## 4H-silicon carbide, complex of substitutional Cl on the C site and substitutional P on the C site, 4H polytype, charge -1, spin 1/2, on the hexagonal site of C and the quasi-cubic site of C, about C1 symmetry, nucleus: Cl with 2 Si at 2.13 to 2.38 Å, part of the defect, 2.38 Å from the atom with the most spin
HSE06 hybrid DFT results
remark: probably depends on the cell's size; the isotropic part lacks core polarization; in a test radical the isotropic part was over 25% off the all-electron value
principal ³⁵Cl hyperfine value (smallest in size): 30.7 MHz
principal ³⁵Cl hyperfine value (middle in size): 31.7 MHz
principal ³⁵Cl hyperfine value (largest in size): 39.4 MHz